Crystal & System & Theory & Remark & Minimum stable defect charge q [e] \\
\hline
ferroelectric orthorhombic HfO$_{2}$ & silicon–oxygen complex ($\mathrm{Si_{Hf}}$–$\mathrm{O_{i}}$) & hybrid DFT (HSE06) & some electrons of Si_Hf–O_i(-4) may be the host's own; shallow levels aren't counted & -4 \\